compound  symmetry  theory  result
AsP3  Pm, no. 6  r²SCAN+rVV10  hole effective mass at 8° from the normal to the bc plane 0.18 mₑ; hole eff. mass (8° from c) 1.1 mₑ; mh* (∥ b) 1.4 mₑ
Ba2Mg6Zn3  P-62m  r2SCAN  electric field gradient (EFG) Vzz at barium nuclei -0.85 ×10²¹ V/m²; (Vxx − Vyy)/Vzz at the Ba site 0.00; abs(CQ) for Ba 4.84 MHz; highest Ba NQR frequency 2.42 MHz; electric field gradient (EFG) Vzz at zinc nuclei 1.10 ×10²¹ V/m²; (Vxx − Vyy)/Vzz at the Zn site 0.03
Ba3V2O18P4  P-1, no. 2  r2SCAN  energy separation between the two highest valence bands 0.13 eV
Sr-Ca-Au compound Sr2CaAu  Pnma, no. 62  r2SCAN  bulk resistivity times mean free path along the axis where the product is largest 51.4 ×10⁻¹⁶ Ω m²